{"formula": "Ca₄CdO₅", "sg": "I4/m", "xc": "r2SCAN+rVV10", "E_form [eV/atom]": -2.90}
{"formula": "NdZnPO", "sg": "R3̄m", "xc": "DFT-r2SCAN", "bulk modulus B [GPa]": 104}
{"formula": "Cu₇Ga₈Se₁₆", "sg": "P4̄", "xc": "r2SCAN+rVV10", "bulk modulus B [GPa]": 66}
{"formula": "Cr2MnC2", "sg": "Cmcm", "xc": "DFT-r2SCAN", "E_form [eV/atom]": 0.04}
{"formula": "MnSb₂", "sg": "I4/mcm", "xc": "DFT-r2SCAN", "E_form [eV/atom]": 0.00}
{"formula": "Hf₄Ge₂Si₄SbTe", "sg": "Amm2", "xc": "DFT-PBEsol", "bulk modulus B [GPa]": 119}
{"formula": "Ti₂Be₁₇", "sg": "R3̄m", "xc": "DFT-r2SCAN", "average volume per atom [Å³/atom]": 8.8}
{"formula": "Ni₁₈TlAl₁₂Te₂", "sg": "P4/mmm", "xc": "DFT-r2SCAN", "average volume per atom [Å³/atom]": 13.3}
{"formula": "(111) Rh₃Cu surface", "sg": "I4/mmm", "xc": "DFT-r2SCAN", "E_surf [J/m²]": 2.30}
{"formula": "MgNiTi₂O₆", "sg": "R3", "xc": "r2SCAN+U", "theoretical density [g/cm³]": 4.48, "E_hull (compound itself excluded from the hull) [meV/atom]": -3}
{"formula": "Fe₂Rh₃Zn", "sg": "P3̄m1", "case": "neutral Fe vacancy, Fe-rich", "xc": "DFT-r2SCAN", "ΔEf [eV]": 2.66}
{"formula": "(101̄) (N₂O)(SO₂F₂)₂ surface", "sg": "P1", "xc": "r2SCAN+rVV10", "E_surf [J/m²]": 0.10}